Task: estimate the HSE06 result for Fe(i) migration in m-zirconia (path: the lowest for long-range travel within one plane, charge 0) (remark: the supercell may bias an open shell's anisotropy; not checked against measurements).
Answer: strain derivative of the migration barrier for biaxial strain in the (001) plane (tensile positive) -128 meV/% and strain sensitivity of the diffusion (migration) barrier, ∂E_m/∂ε, uniaxial stress along [100], tension positive -14 meV/%

Task: estimate the r²SCAN result for W(i) migration in disilicon dinitride oxide (Si2N2O) (Cmc21) (path: the lowest for long-range travel along one line, charge +2) (remark: a change of spin could lower the barrier; the supercell may bias an open shell's anisotropy; not checked against measurements).
Answer: strain derivative of the migration barrier for biaxial strain in the (001) plane (tensile positive) -111 meV/% and strain sensitivity of the diffusion (migration) barrier, ∂E_m/∂ε, uniaxial stress along [100], tension positive -17 meV/%